1. elementary step cyclo[C(CHCH)CH(O)CHCHCHCH]* → cyclo[C(CHC)CH(O)CHCHCHCH]* + H* on the Ru(10-11) surface: optB88-vdW//rev-vdW-DF2 (remark: the same calculation in rev-vdW-DF2 missed its lab check) transition-state energy relative to the adsorbed reactant 0.49 eV